{"compound": "a-HfO2 with W(110) top and bottom electrodes", "system": "Hf atom (bonded to 6 O at 2.04 to 2.25 Å; 3.1 Å into the amorphous HfO2 from the electrode's outer plane) in a stack", "method": "LAK ΔSCF on r2SCAN geometries", "remark": "atoms' shifts narrowly missed their lab check; one small model of the interface; the stack has a lower, rebuilt form; the oxide's binding energies are probably too high", "difference of the Hf 4f binding energy from that of gaseous HfF4 (the solid's counted from the Fermi level, and the gas's from the vacuum level) [eV]": -8.60}